We ran r2SCAN on an O atom (bonded to 1 In, 2 Ga and 1 Zn; 2.75 Å from the defect) at interstitial H (charge -1; as H on metal; nearest metals Ga at 1.6 Å, Ga at 2.6 Å, In at 2.7 Å, Zn at 2.9 Å and Ga at 3.0 Å) in InGaZnO4 in the amorphous phase (remark: such values missed their lab check; a learned potential made the glass; usually not the lowest form at this charge) and found that its quadrupole coupling C_Q of ¹⁷O is 2.32 MHz and its field-gradient asymmetry η is 0.60.
We ran LAK on r²SCAN geometries on an O atom (bonded to 1 Ga and 3 Zn; 3.52 Å from the defect) at an O vacancy holding two H (charge 0; as two H on metals; the missing O was bonded to 1 In, 1 Ga and 1 Zn; nearest metals Zn at 1.5 Å, Ga at 2.0 Å, In at 2.2 Å, Ga at 2.8 Å and Zn at 3.7 Å) in amorphous phase of In-Ga-Zn-O with 2:1:1 cation stoichiometry (remark: such values missed their lab check; a learned potential made the glass) and found that its quadrupole coupling C_Q of ¹⁷O is 3.52 MHz.
We ran r2SCAN on an O atom (bonded to 1 In and 4 Zn at 1.94 to 2.36 Å) in amorphous In-Zn oxide (In:Zn = 1:1) (defect-free, quenched sample 3) (remark: such values missed their lab check; a learned potential made the glass) and found that its quadrupole coupling C_Q of ¹⁷O is 3.09 MHz and its field-gradient asymmetry η is 0.31.
We ran HSE06 on r²SCAN geometries on an O atom (bonded to 3 Ga; 3.86 Å from the defect) (the lower in coupling of 2 such) at interstitial H (charge -1; as H on metal; nearest metals Ga at 1.5 Å, In at 3.0 Å, In at 3.0 Å, Ga at 3.1 Å and Ga at 3.2 Å) in amorphous indium-gallium oxide (1:2 In:Ga) (remark: such values missed their lab check; a learned potential made the glass; usually not the lowest form at this charge) and found that its quadrupole coupling C_Q of ¹⁷O is 3.76 MHz.
When an O atom (bonded to 1 In and 2 Ga; 2.91 Å from the defect) at an O vacancy (charge 0; the missing O was bonded to 2 In and 1 Ga; nearest metals Ga at 1.5 Å, In at 1.8 Å, In at 2.5 Å, Ga at 3.4 Å and Zn at 3.5 Å) in amorphous phase of In-Ga-Zn-O with 3:1:2 cation stoichiometry is calculated with HSE06 on r²SCAN geometries (remark: such values missed their lab check; a learned potential made the glass), the quadrupole coupling C_Q of ¹⁷O is 5.12 MHz.
When an O atom (bonded to 3 In and 1 Ga; 3.19 Å from the defect) at an O vacancy (charge 0; the missing O was bonded to 1 In and 3 Ga; nearest metals In at 1.5 Å, Ga at 1.6 Å, Ga at 2.7 Å, Ga at 2.7 Å and Ga at 3.1 Å) in amorphous indium-gallium oxide (1:1 In:Ga) is calculated with LAK on r²SCAN geometries (remark: such values missed their lab check; a learned potential made the glass; includes a lasting rearrangement of the glass), the quadrupole coupling C_Q of ¹⁷O is 3.36 MHz.
We ran LAK on r²SCAN geometries on an O atom (bonded to 3 Ga; 3.59 Å from the defect) at an O vacancy (charge +2; the missing O was bonded to 3 Ga; nearest metals Ga at 1.8 Å, Ga at 2.2 Å, Ga at 2.4 Å, Ga at 2.4 Å and Ga at 3.2 Å) in Ga2O3 in the amorphous phase (remark: such values missed their lab check; a learned potential made the glass; includes a lasting rearrangement of the glass) and found that its quadrupole coupling C_Q of ¹⁷O is 5.78 MHz.
We ran LAK on r²SCAN geometries on an O atom (bonded to 4 In; 2.60 Å from the defect) at interstitial H (charge -1; as H on metal; nearest metals In at 1.9 Å, In at 2.0 Å, In at 2.8 Å, In at 2.8 Å and In at 3.3 Å) in In2O3 in the amorphous phase (remark: such values missed their lab check; a learned potential made the glass; usually not the lowest form at this charge) and found that its quadrupole coupling C_Q of ¹⁷O is -2.02 MHz.